Calculations on the reaction MoCl5 → MoCl4* + Cl* at a full inhibitor layer of aniline (bound by aniline → C6H6N* + ½ H2; 2.6 per nm²) on bare Mo(110) (1.54 nm² cell) with optB88-vdW//r2SCAN+rVV10 (remark: not checked against measurements; the inhibitors move aside, over an unknown barrier) yield an energy of the adsorbed products relative to the separated reactants of -1.91 eV.
With RPBE//rev-vdW-DF2, we obtain for the reaction NH* → H* + N* on Rh(111) precovered with 13.9 F per nm² (1.01 nm² cell) (remark: not checked against measurements; an adsorbed atom has sunk below the surface) a ΔE of reaction with adsorbates at infinite separation of 1.12 eV.